Simulation summary

With PBEsol, we obtain for Pd₈Au₂Te (#12) an energy of formation of -0.2 eV per atom.
Calculations on the ordered BaSe₀.₅Te₀.₅ (110) surface (#123) (10.1 Å film) with optB86b-vdW (remark: doubtful: it includes the strain energy of another functional's geometry) yield a surface energy of 0.4 J/m².
Calculations on the point defect Te_V⁰ in VPt₂S₄Te₂ (#2) (36-atom cell) with r2SCAN+D3(BJ) yield a mean outward shift of the defect site's first shell of neighbours of 0.178 Å and a largest shift of a host atom of 0.362 Å.
Calculations on the point defect Hᵢ⁰ in La₆Ir₂PtNi (#146) (30-atom cell) with r2SCAN yield a largest shift of a host atom of 0.121 Å.
Calculations on a neutral Ge-on-Se antisite in a sheet of Ge2SSe (32-atom cell) with LDA (remark: doubtful) yield a work function of 4.6 eV.
Calculations on K₃MoSe₄ (#217) with TM yield a density of states within about 0.4 eV of the Fermi level of 0.337 states/eV per atom, a spin polarisation near the Fermi level of 77.15 % and a largest spin moment on one atom of 0.777 μB.
With HSE12, we obtain for AgMnSnSe4 (Imma) a largest spin moment on one atom of 4.015 μB.
Calculations on the Pt₃In (100) surface (#139) (6.1 Å film) with LDA yield a work function of 5.2 eV.
With HSE06, we obtain for the point defect Ga_Co in RhCoAl₂ (#225) (1 in 8) a density of states within about 0.4 eV of the Fermi level of 0.312 states/eV per atom.
Calculations on Sc₄CuAg₅ (#65) with PBEsol yield a bulk modulus of 99 GPa.
Calculations on the ordered Hg₀.₅Zn₀.₅S (110) surface (#31) (10.6 Å film) with HSE06 yield a calculated smallest direct gap of 1.798 eV.
With LDA, we obtain for the ordered MgSe₀.₅Te₀.₅ (110) surface (#123) (11.4 Å film) an electron affinity of 4.4 eV.